DFT results

When an Au dopant on a Si site in β-Si₃N₄ (space group P6₃/m, no. 176) (total magnetic moment 2 μB for q = +1 and 1 μB for q = 0) is calculated with DD-r²SCAN (remark: the spin is unsure; such values missed their lab check), the relaxation energy (charge +1, from the geometry of charge 0) is 0.58 eV, the Huang Rhys factor (charge +1, from the geometry of charge 0) is 8.0, the effective phonon energy (charge +1, along the +1/0 configuration coordinate) is 58 meV, the relaxation energy (charge 0, from the geometry of charge +1) is 0.66 eV, the Huang Rhys factor (charge 0, from the geometry of charge +1) is 8.5 and the effective phonon energy (charge 0, along the +1/0 configuration coordinate) is 66 meV.